Q: What does r2SCAN give for charge-compensated Mg-doped tetragonal Hf0.75Zr0.25O2 (P42/nmc) with Mg on 3.12% of cation sites and vacancies on 1.56% of O sites (σ = 0, single SQS configuration, Hf23Zr8MgO63) (remark: not checked against measurements)?
A: The average ion-clamped dielectric constant ε∞ is 4.75.

Task: estimate the r2SCAN+rVV10 result for a surface O atom (bonded to Al, and to Si of the adsorbate; level with the adsorbate-free surface's top heavy atom) beside the adsorbed product of the step O-H* + Si2Cl6 → O-Si(SiCl3)Cl2* + HCl (SiCl3 = trichlorosilyl) on a-Al2O3 (7.2 OH/nm²) (θ = 0.90 nm⁻²) (remark: one small patch, and a learned potential made the glass; the surface is metastable, as it has a lower form; the product may have lower forms).
Answer: d_O-Al 1.76 Å and interatomic distance of the O-Si bond (substrate to adsorbate) 1.57 Å